First-principles data

trigonal Hg1 S1 Te2 Zn2 (P3m1), S_{Te} (q = 0) (next to 3 Hg and 1 Zn), 24-atom host supercell, chemical potentials taken from the elemental phases / LDA / energy of formation: -0.71 eV
cubic Hf1 Mg1 Pt1 Zn1 (F4̄3m), Nᵢ (q = 0), 32-atom host supercell, chemical potentials taken from the elemental phases / PET-OMat-S (machine-learned potential) / energy of formation: -0.40 eV
Ba2IrPtGe (P4/nmm), neutral Pt vacancy, 30-atom cell, from the pure elements / r2SCAN+SOC / energy of formation: 1.03 eV
tetragonal Ru4 Ti5 W1 (P4/mmm), V_{Ti} (q = 0) (site 1 of 3), 40-atom host supercell, chemical potentials taken from the elemental phases / PBEsol / energy of formation: 4.38 eV
Ge3Si7C2 (P3m1), neutral O interstitial, 36-atom cell, from the pure elements / LDA (remark: doubtful: it includes the strain energy of another functional's geometry) / energy of formation: -3.90 eV
Sc4InBiN2 (P-6m2), neutral Bi vacancy, 32-atom cell, from the pure elements / PBEsol / energy of formation: 1.10 eV
orthorhombic Cd1 Hg3 S2 Te2 (Amm2), S_{Te} (q = 0) (next to 4 Hg), 32-atom host supercell, chemical potentials taken from the elemental phases / r2SCAN / energy of formation: -0.09 eV
Sr2CuNi3P4 (P-4m2), neutral Ni-on-P antisite (site 2 of 3), 30-atom cell, from the pure elements / HSE06 (remark: doubtful: it includes the strain energy of another functional's geometry) / energy of formation: 1.08 eV
rhombohedral H1 Rb1 S1 (R3m), Rbᵢ (q = 0), 36-atom host supercell, chemical potentials taken from the elemental phases / HSE06 (remark: doubtful: it includes the strain energy of another functional's geometry) / energy of formation: 2.15 eV
monoclinic Ag2 Al7 La2 Sr1 (C2/m), La_{Ag} (q = 0), 36-atom host supercell, chemical potentials taken from the elemental phases / PBEsol / energy of formation: 1.77 eV
orthorhombic N1 O2 Ti1 Y1 (I2₁2₁2₁), Oᵢ (q = 0), 40-atom host supercell, chemical potentials taken from the elemental phases / r2SCAN+rVV10 / energy of formation: 1.08 eV
tetragonal Cu2 Ga1 Hf2 In1 Pd2 (P4̄m2), In_{Ga} (q = 0), 32-atom host supercell, chemical potentials taken from the elemental phases / PBEsol / energy of formation: 0.24 eV
monoclinic Se4 Te1 Zr1 (C2/m), V_{Te} (q = 0), 36-atom host supercell, chemical potentials taken from the elemental phases / rVV10 (remark: doubtful: the cell, or its vacuum, may be too small for this result) / energy of formation: 1.04 eV
monoclinic Ac1 Na2 Sb1 Te4 (P2/m), Te_{Sb} (q = 0), 32-atom host supercell, chemical potentials taken from the elemental phases / HSE06 (remark: doubtful: it includes the strain energy of another functional's geometry) / energy of formation: 1.51 eV
tetragonal F1 Gd1 S1 (P4/nmm), V_{S} (q = 0), 24-atom host supercell, chemical potentials taken from the elemental phases / SevenNet-0 (machine-learned potential) / energy of formation: 3.56 eV
monoclinic As5 Ga1 In7 Sb3 (Pm), V_{As} (q = 0) (site 5 of 5), 32-atom host supercell, chemical potentials taken from the elemental phases / r2SCAN / energy of formation: 2.62 eV